Computed values

PET-MAD-S 1.6 (machine-learned potential) run on tetragonal LiAlSe₂ (lithium aluminum selenide) (space group I4/mcm) finished: enthalpy of formation = -1.1 eV per atom
optB88-vdW run on Ge2STe (space group R3m), +1.5% biaxial strain in the (0001) plane, other dimensions held (remark: without LO-TO splitting) finished: top zone-centre optical mode = 213 cm⁻¹
PET-OMAD-S (machine-learned potential) run on monoclinic Pb₇SnS₆Se₂ (space group C2/m), under biaxial strain of -1% in the (100) plane finished: volume = 26 Å³ per atom
r2SCAN+D3(BJ)-ATM run on monoclinic Li₂Ga₂SiS₆ (space group Cc) finished: volume = 20 Å³ per atom
PBEsol run on orthorhombic intermetallic MnFePd₂Ni₄ (space group Pmm2) finished: volume = 12 Å³ per atom
PET-OMat-S (machine-learned potential) run on tetragonal intermetallic CoPt₂Ni₅ (space group I4/mmm) finished: second-order elastic constant C44 = 121.3 GPa, Poisson's ratio (Hill) = 0.313, polycrystalline longitudinal elastic wave velocity vl = 5.077 km s⁻¹, transverse acoustic velocity vT in polycrystalline form = 2.649 km s⁻¹, Debye characteristic temperature from elastic data = 383.9 K
HSE06+D3 run on tetragonal CO₂ (space group P4₂/mnm), P = 1.5 GPa finished: calculated bandgap = 8.4 eV
HSE06 run on wurtzite HgSe (remark: doubtful: it includes the strain energy of another functional's geometry) finished: energy relative to the P63/mmc phase = -116.7 meV/atom
HSE06+D3 run on tetragonal VF₅ (vanadium fluoride) (space group P4/n) finished: calculated bandgap = 5.3 eV
PBEsol run on Ba4Hf3RuO12 (space group P4/mmm) finished: density of states N(E) averaged over approximately EF ± 0.4 eV = 0.190 states/eV per atom, spin polarisation in the vicinity of the Fermi level = -4.38 %, maximum local spin moment = 0.950 Bohr magnetons
PET-OMat-S (machine-learned potential) run on trigonal Ga₄NAsSb₂ (space group P3m1) finished: lowest optical phonon frequency at Γ (imaginary shown as negative) = 18.70 cm⁻¹
PBEsol+DMFT run on YNiGe2 (space group Cmcm) finished: max. long-lived d moment (PM state) = 0.030 Bohr magnetons, largest instantaneous d-shell magnetic moment = 0.974 Bohr magnetons, quasiparticle mass renormalization = 1.085